Q: What does hybrid DFT (HSE06) give for triclinic nickel scandium oxide (NiSc<sub>2</sub>O<sub>5</sub>) [P-1, no. 2] (remark: the magnetic order is undecided)?
A: The total magnetic moment per atom is 0.1 μB per atom.

Task: estimate the DFT (r2SCAN) result for BaMn2N2 [P21/m].
Answer: total magnetic moment per atom 0.0 μB per atom

Task: estimate the DFT (r2SCAN) result for monoclinic K<sub>2</sub>ReCl<sub>2</sub>F<sub>4</sub> [P2<sub>1</sub>/m, no. 11] (remark: the magnetic order is undecided).
Answer: total magnetic moment per atom 0.0 μB per atom

Q: What does r²SCAN+U give for triclinic gallium titanium oxide (GaTi<sub>3</sub>O<sub>6</sub>) [P1, no. 1] (remark: the magnetic order is undecided)?
A: The total magnetic moment per atom is 0.1 μB per atom.

Task: estimate the DFT (r2SCAN) result for triclinic Mg<sub>2</sub>ScCr<sub>3</sub>O<sub>6</sub>(CO<sub>3</sub>)<sub>2</sub> [P1, no. 1] (remark: the magnetic order is undecided).
Answer: total magnetic moment per atom 0.0 μB per atom

Task: estimate the r²SCAN+rVV10 result for orthorhombic yttrium rhodium germanide (YRhGe) [Pnma, no. 62].
Answer: total magnetic moment per atom 0.0 μB per atom

Task: estimate the r²SCAN+rVV10 result for trigonal Au<sub>2</sub>SbI [P-3, no. 147].
Answer: total magnetic moment per atom 0.0 μB per atom

Task: estimate the r²SCAN+rVV10 result for HgCd2BeTe4 [I-4].
Answer: total magnetic moment per atom 0.0 μB per atom

Q: What does DFT (r2SCAN) give for ScTeI7 [P-1]?
A: The total magnetic moment per atom is 0.0 μB per atom.

Q: What does DFT (r2SCAN) give for MnGaSi [P4/nmm]?
A: The total magnetic moment per atom is 0.8 μB per atom.

Q: What does DFT (PBEsol) give for trigonal beryllium nitride (Be<sub>2</sub>N) [P-3m1, no. 164]?
A: The total magnetic moment per atom is 0.0 μB per atom.

Q: What does r²SCAN+rVV10 give for V2AlAs3 [P3m1]?
A: The total magnetic moment per atom is 0.0 μB per atom.